Q: What does a mean-field microkinetic model on rev-vdW-DF2 (worse than guessing on published processes) give for thermal ALD of Mo3Si on Si-terminated Mo3Si(110) from Mo((CH3)3CN)2(N(CH3)2)2, then Si2Cl6, then H2 (doses: 10 Pa for 2 s then 100 Pa for 10 s then 100 Pa for 10 s, with 5 s purges) (remark: this model missed its lab check; growth from the precursor alone may be false; the model has no sink for the precursor's carbon, so any that stays limits growth; saturation is unsure, as dense layers rebuild the surface; unlimited, CVD-like growth from an endless supply of gas, off the film's composition, with solid C favoured; the precursor alone deposits more if its residues can form a compound)?
A: The net Mo growth per cycle (300 °C) is 4.1 atoms/nm², the net Si growth per cycle (300 °C) is 4.9 atoms/nm², the net Mo growth per cycle (400 °C) is 100 atoms/nm² and the net Si growth per cycle (400 °C) is 2.9 atoms/nm².

Task: estimate the a mean-field microkinetic model on rev-vdW-DF2 (worse than guessing on published processes) result for three-step thermal ALD of Mo on the Mo(110) surface with sequential Mo(CH2CHCHCH2)3, CH3CH2I and H2 exposures (doses: 10 Pa for 2 s then 100 Pa for 10 s then 100 Pa for 10 s, with 5 s purges) (remark: this model missed its lab check; the precursor already loosens a ligand as it lands; the model has no sink for the precursor's carbon, so any that stays limits growth; no growth of Mo, with solid C favoured; that may be false, as this functional puts deposition too far uphill; not yet steady).
Answer: net Mo growth per cycle (300 °C) 0.011 atoms/nm²

Q: What does a mean-field microkinetic model on r2SCAN+rVV10//rev-vdW-DF2 (worse than guessing on published processes) give for the thermal ALD cycle MoO2Cl2 → purge → SiHCl3 → purge → H2 → purge for MoSi2 on Si-terminated MoSi2(112) of the tetragonal phase (doses: 10 Pa for 2 s then 100 Pa for 10 s then 100 Pa for 10 s, with 5 s purges) (remark: this model missed its lab check; some by-products' volatility is assumed; saturation is unsure, as dense layers rebuild the surface; no growth of MoSi2, with solid SiO2 favoured; that may be false, as this functional puts deposition too far uphill)?
A: The net Mo growth per cycle (200 °C) is 0.00 atoms/nm², the net Si growth per cycle (200 °C) is 0.00 atoms/nm², the net Mo growth per cycle (300 °C) is 0.00 atoms/nm² and the net Si growth per cycle (300 °C) is 0.00 atoms/nm².